Simulation summary

r2SCAN predicts that brittle cleavage along a (111) sheet of Sc solutes occupying Co lattice sites in cobalt disilicide (Fm$\bar{3}$m, No. 225) (CaF2-type structure, Sc areal density 2.05 nm⁻² or 1 per 4 in-plane primitive cells, neutral supercell, cut between layers spaced 1.53 Å, Si outermost on both faces) (remark: not checked against measurements) has a change in rigid work of separation per Sc atom relative to the pure crystal of -1.30 eV, a σ$_{max}$ of the rigid traction–separation curve of 28.0 GPa and a relative change in maximum cleavage stress compared with the pristine crystal of -9.1 %.